First-principles data

| Formula | Space group | Functional | Lowest zone-centre optic mode frequency (negative when imaginary) [cm^-1] |
|---|---|---|---|
| Na6AsBi | P-6m2 | PBE | 44.37 |